Within HSE06 with spin-orbit coupling where it matters, at 300 K, tetragonal Cd₂OSe (space group I-42d) is found to have a density-of-states mass of the holes in HSE06 of 1.88 mₑ.
Within HSE06 with spin-orbit coupling where it matters, at 300 K, rhombohedral BiSbSe₂Te (space group R3m) is found to have a density-of-states mass of the holes in HSE06 of 0.60 mₑ.
In3GaN4 (space group Cm) was studied in HSE06 with spin-orbit coupling where it matters, at 300 K, where its density-of-states mass of the holes in HSE06 equals 1.30 mₑ.
alpha-Na₂O₃Pt (space group C2/c) was studied in HSE06 with spin-orbit coupling where it matters, at 300 K, where its density-of-states mass of the holes in HSE06 equals 6.48 mₑ.
SrMgGe (space group Pnma) was studied in HSE06 with spin-orbit coupling where it matters, at 300 K, where its density-of-states mass of the holes in HSE06 equals 0.48 mₑ.
Within HSE06 with spin-orbit coupling where it matters, at 300 K, rhombohedral As₂S₆Sn (space group R3) is found to have a density-of-states mass of the holes in HSE06 of 3.29 mₑ.
tetragonal AgIn₅S₄Se₄ (space group P-42m) was studied in HSE06 with spin-orbit coupling where it matters, at 300 K, where its density-of-states mass of the holes in HSE06 equals 3.86 mₑ.
Within HSE06 with spin-orbit coupling where it matters, at 300 K, ScInS3 (space group Cmc21) is found to have a density-of-states mass of the holes in HSE06 of 0.91 mₑ.
SrCoRuO5 (space group C2/c) was studied in HSE06 with spin-orbit coupling where it matters, at 300 K (remark: without spin-orbit coupling), where its density-of-states mass of the holes in HSE06 equals 3.83 mₑ.
Within HSE06 with spin-orbit coupling where it matters, at 300 K, tetragonal GeS₄Zn₂ (space group I-42m) is found to have a density-of-states mass of the holes in HSE06 of 1.73 mₑ and a density-of-states mass of the electrons in HSE06 of 0.32 mₑ.
Ti8O13 (space group P-1) (carriers: holes) was studied in HSE06 with spin-orbit coupling where it matters, at 300 K (remark: without spin-orbit coupling), where its density-of-states mass of the holes in HSE06 equals 3.66 mₑ.
Within HSE06 with spin-orbit coupling where it matters, at 300 K, Ag3AsSe4 (space group Pmn21) is found to have a density-of-states mass of the holes in HSE06 of 1.53 mₑ.
Within HSE06 with spin-orbit coupling where it matters, at 300 K, Zn2TiON2 (space group Cmc21) is found to have a density-of-states mass of the holes in HSE06 of 2.43 mₑ.
Within HSE06 with spin-orbit coupling where it matters, at 300 K, monoclinic AgO₆Sr₂Ta (space group P2₁/m) is found to have a density-of-states mass of the holes in HSE06 of 4.11 mₑ.
Within HSE06 with spin-orbit coupling where it matters, at 300 K, AgIn3P2Se2 (space group P-4m2) is found to have a density-of-states mass of the holes in HSE06 of 0.67 mₑ.
Within HSE06 with spin-orbit coupling where it matters, at 300 K, chalcopyrite copper aluminium disulphide is found to have a density-of-states mass of the holes in HSE06 of 1.17 mₑ.
PX-phase lead titanium oxide (carriers: holes) was studied in HSE06 with spin-orbit coupling where it matters, at 300 K, where its density-of-states mass of the holes in HSE06 equals 1.11 mₑ.
tetragonal AgGaS₄Sn (space group I-4) was studied in HSE06 with spin-orbit coupling where it matters, at 300 K, where its density-of-states mass of the holes in HSE06 equals 9.69 mₑ.
tetragonal BeCdGe₂P₄ (space group I-4) was studied in HSE06 with spin-orbit coupling where it matters, at 300 K, where its density-of-states mass of the holes in HSE06 equals 0.49 mₑ.
Within HSE06 with spin-orbit coupling where it matters, at 300 K, kiddcreekite (Cu₆S₈SnW) is found to have a density-of-states mass of the holes in HSE06 of 2.33 mₑ.
InGaSeS2 (space group Cmc21) was studied in HSE06 with spin-orbit coupling where it matters, at 300 K, where its density-of-states mass of the holes in HSE06 equals 2.41 mₑ.
rhombohedral Ga₃PSe₃ (space group R3m) was studied in HSE06 with spin-orbit coupling where it matters, at 300 K, where its density-of-states mass of the holes in HSE06 equals 0.85 mₑ and its density-of-states mass of the electrons in HSE06 equals 0.28 mₑ.
In3AsP2 (space group Cc) was studied in DFT-HSE06, where its density-of-states mass of the holes in HSE06 equals 0.66 mₑ, its complexity factor of the holes in HSE06 equals 1.5, its hole mass in HSE06, in the lightest direction equals 0.44 mₑ, its hole mass in HSE06, in the heaviest direction equals 0.53 mₑ, its least vertical distance from the holes' band to the next, near its edge, in HSE06 equals 0.01 eV and its assured complexity factor of the holes in HSE06 equals 1.5.
Within HSE06 with spin-orbit coupling where it matters, at 300 K, tetragonal AgAlTe₂ (silver aluminum ditelluride) (space group I-42d) (carriers: holes) is found to have a density-of-states mass of the holes in HSE06 of 0.47 mₑ.